H_i in a-In-Ge-O (In:Ge = 5:1), 18 sampled sites that can trap electrons, Fermi level at the conduction band minimum / r2SCAN (remark: a learned potential made the glass; not checked against measurements) / percentage of sites with q = +1 as the lowest-energy charge state: 100 %
molybdenum monocarbide (space group P-6m2), Y_Mo defect / r2SCAN (remark: not checked against measurements) / heat of solution of yttrium (references: bulk Y and bulk Mo): 3.40 eV
I transfer from adsorbed SiI3CH2CHCH2 to the Ni/Si-terminated NiSi(010) surface (unit cell with b < a < c) to give SiI2CH2CHCH2* and I* / rev-vdW-DF2 / stretched Si-I bond length in the TS geometry (bond breaking): 2.77 Å / imaginary frequency of the transition state (magnitude, rigid slab): 49 cm⁻¹ / net Bader charge of the adsorbate at the transition state: -1.37 e / ΔE_ZPE‡ for the forward reaction: -0.02 eV
Si-N bond scission by aqueous H3PO4 in SiF3-N(SiH3)2 (a model cluster for Si3N4), 4 further explicit waters, etchant at 1 mol/L, associative path / ωB97M-V/C-PCM//B3LYP-D4 (remark: this method missed its lab check; the change with temperature is unreliable; ωB97M-V's Si-N barriers are far below those from measured etch rates) / log10 of the Eyring rate constant per bond (s⁻¹) at 80 °C and 1 M etchant: 4.8 / log10 of the Eyring rate constant per bond (s⁻¹) at 160 °C and 1 M etchant: 4.3
MoOCl4(ads) → MoCl4(ads) + O(ads) on MoSi2(112) (tetragonal, Si termination, I precoverage 5.6 nm⁻²), 1.24 nm² cell / rev-vdW-DF2 (remark: the barrier may be too high, as the path starts above the reactants' lowest state; the surface itself rearranges; the layer rearranges into a higher form than its reference, and a lower one may exist; the search may have missed a lower arrangement of the layer) / stretched Mo-O bond length in the TS geometry (bond breaking): 3.13 Å / imaginary frequency of the transition state (magnitude, rigid slab): 120 cm⁻¹ / net Bader charge of the adsorbate at the transition state: -2.08 e / ΔE_ZPE‡ for the forward reaction: 0.00 eV
amorphous oxide of In and Zn in the atomic ratio 5:1, In atom (bonded to 6 O; 3.83 Å from the defect) at an O vacancy (charge 0; the missing O was bonded to 4 In; nearest metals In at 1.9 Å, In at 1.9 Å, In at 2.3 Å, In at 2.4 Å and In at 3.8 Å) / r2SCAN (remark: such values missed their lab check, which had only other elements; a learned potential made the glass; it may ionize in a larger cell) / ¹¹⁵In nuclear quadrupole coupling constant (C_Q): 89 MHz / asymmetry parameter of the nuclear quadrupole interaction: 0.83
Ti2CN (space group I4_1/amd), Au_i migration, an ordered alloy / RPBE on r²SCAN geometries (remark: not checked against measurements) / migration energy along [100]: 2.30 eV / migration energy for three-dimensional diffusion: 2.38 eV / solution energy at the highest saddle point, relative to bulk Au: 12.05 eV / relative energy of the true interstitial configuration, referenced to the most stable configuration with the atom on a host site: 1.69 eV / direct interstitial hopping barrier (no intermediate substitutional configuration): 0.69 eV
gas-phase reaction SiHCl(OH)2 + H2O → SiH(OH)3 + HCl / ωB97X-D3(BJ) / interatomic distance R(Si-O) of the newly created bond in the first product: 1.64 Å / MBO of the newly formed Si–O bond in product 1: 1.23 / q_Si (Hirshfeld, product 1): 0.51 e / H-Cl distance (new bond, second product): 1.28 Å / Mayer bond order between the newly bonded H and Cl atoms in the second product: 0.99
In-Ga-Zn oxide (amorphous, 2:1:3 metal atomic ratio), O atom (bonded to 2 In, 1 Ga and 1 Zn; 3.70 Å from the defect) at an O vacancy (charge 0; the missing O was bonded to 3 In and 1 Zn; nearest metals In at 1.7 Å, Zn at 1.9 Å, In at 2.5 Å, In at 2.6 Å and In at 3.2 Å) / r2SCAN (remark: not checked against measurements; a learned potential made the glass; includes a lasting rearrangement of the glass; with the core hole its sign may differ) / O 1s BE shift (initial state only) vs. mean O BE of the defect-free film: 0.61 eV / initial-state ΔBE(O 1s) vs. the same atom without the defect: 0.10 eV
wurtzite zinc(II) oxide, N_O-H_i complex, net spin 1 μB at charge +3 and 0 μB at charge +2 / HISS + one-dimensional multiphonon theory with HSE06 coupling (remark: one charge is never the lowest (negative U); the pair isn't bound at some charges; the repulsion is overstated; such values missed their lab check badly, and real capture can be far faster) / direct non-radiative multiphonon capture cross-section for holes at 300 K, defect initially in charge state +2: 4.7e-21 cm²
carbon (space group Fd-3m), Mo_C defect, charge -1, spin 1/2, about D2d symmetry, nucleus: C with 4 C at 1.52 to 1.54 Å, 5.06 Å from the atom with the most spin, mean of 4 alike / r²SCAN on HSE06 geometries (remark: in a test radical the isotropic part was over 25% off the all-electron value) / carbon-13 contact hyperfine coupling: 3.27 MHz / axial component b of the carbon-13 hyperfine tensor (A∥ = a + 2b): 0.16 MHz
Cl-terminated α-cristobalite SiO2(101) (4.9 Cl/nm²), C atom (in C2H6Ga; bonded to 3 H and Ga; one of 2 alike) of reacted GaMe3 (split into C2H6ClGa (with Cl from the slab, with no bond to the surface) and CH3 (on Si)), coverage 0.61 per nm² / r²SCAN ΔSCF on r²SCAN+rVV10 geometries (remark: its lab check passed, but had no case like this; other products may be lower) / C 1s core-level binding energy (CLBE, from the surface's pre-adsorption vacuum level, aligned to one measured peak): 289.53 eV
a bilayer of BiTeBr (Te-Bi-Br from the bottom) in AbC BcA stacking, sites lettered from the bottom, anions in capitals / rev-vdW-DF2 (remark: not checked against measurements) / VBM relative to the vacuum level above: -6.680 eV / CBM vs. vacuum (top surface): -5.698 eV
SiCl4* scission to SiCl3* + Cl* on Si-terminated RhSi (011) (MnP structure type, axis convention b < a < c) precovered by 10.1 F nm⁻², 1.58 nm² cell / rev-vdW-DF2 (remark: this method missed its lab check on clean surfaces' barriers; the surface itself rearranges; the layer rearranges into a lower form than its reference; the layer has a lower arrangement that the search missed; the saddle has no imaginary mode on a rigid slab; counts from the reactant's rearranged layer; the top may be too high, as its layer is in a higher form than the reactant's; may include a further rebuilding of the surface; the saddle is mainly another motion than the bond's breaking) / activation barrier relative to the adsorbed reactant: 2.14 eV
N2 adsorbed on Mo(321) already carrying 12.6 NH adsorbates per square nanometre, 1.11 nm² cell / rev-vdW-DF2 (remark: this method missed its lab check on clean surfaces) / adsorbate binding energy (negative = attractive): -0.69 eV / change in adsorption energy relative to the clean surface (positive = weaker binding): 1.22 eV
monoclinic HfO2(-111) hydroxylated to 2.3 bridged and 2.3 terminal OH groups/nm², surface Hf atom (bonded to 6 O, and to O of the adsorbate; 1.9 Å below the adsorbate-free surface's top heavy atom; one of 2 alike) beside the adsorbed product of the step Cr(CO)6 → Cr(CO)5* + CO, coverage 0.76 per nm² / r²SCAN ΔSCF on r²SCAN+rVV10 geometries (remark: its lab check passed, but had no case like this; the product may have lower forms; less sure for a transition metal in a compound) / initial-state part of BE(Hf 4f7/2) − BE(substrate Hf 4f7/2): 0.13 eV